Simulation summary

compound  space group  system  method  remark  result
SrVO$_2$H  No. 123  manganese on the vanadium site (Mn$_{\mathrm{V}}$), substituted fraction x = 1/8  r2SCAN  -  substitutional energy 1.19 eV
Sn  Pa-3  (110) surface, 6.4 Å film  r2SCAN  doubtful  average DOS within approximately ±0.2 eV of the Fermi level 0.538 states/eV per atom
Ba$_2$CaCu$_2$ZnO$_6$  No. 123  -  WC  -  average volume per atom 15.3 A^3/atom
monoclinic InVO$_4$  No. 12  germanium on the indium site (Ge$_{\mathrm{In}}$) (site 2 of 2), substituted fraction x = 1/4  HSE06  -  calculated maximum bandgap in the neighbourhood of the Fermi energy 1.796 eV; calculated E$_{gap}$ (HOMO-LUMO) 1.159 eV; total magnetic moment per cell 1 μ_B; highest spin magnetic moment among all atomic sites 0.198 μ_B
Bi3AsS3  P21/m  (010) surface, 4.1 Å film  r2SCAN  -  E$_{surf}$ 0.23 J/m²
ThAsS  No. 129  (101) slab, 3.6 Å thick  PBEsol  -  work function φ 3.84 eV
Ta$_2$Mo$_3$S$_{10}$  -  neutral missing sulfur atom (v$_{\mathrm{S}}$) (site 1 of 5) in a sheet, supercell size: 30 atoms, reference: pure elements  r2SCAN  -  E$_{form}$ 2.92 eV
UPdSb$_2$  No. 129  neutral palladium self-interstitial (Pd$_{\mathrm{i}}$), supercell size: 32 atoms  mBEEF  -  average DOS within approximately ±0.4 eV of the Fermi level 0.876 states/eV per atom; spin polarisation of the electronic states near the Fermi level 2.74 %; total magnetic moment per cell 0.628 μ_B; highest spin magnetic moment among all atomic sites 2.405 μ_B
palmierite-type Sr$_3$V$_2$O$_8$  -  rhodium on the strontium site (Rh$_{\mathrm{Sr}}$) (10-fold site), substituted fraction x = 1/6  DSH  doubtful: differences from other cells or methods may come from unequal k-meshes, smearings or other settings  highest spin magnetic moment among all atomic sites 2.409 μ_B
Pt$_2$CuAl  No. 139  (100) slab, 8.0 Å thick  r2SCAN  -  work function φ 4.95 eV
CrMo3C2N2  P3m1  -  SevenNet-l3i5 (machine-learned potential)  without LO-TO splitting  maximum zone-center phonon frequency (no LO-TO splitting) 726 cm-1
Zr$_5$TaSb$_2$  No. 15  -  HSE06  -  average DOS within approximately ±0.4 eV of the Fermi level 0.614 states/eV per atom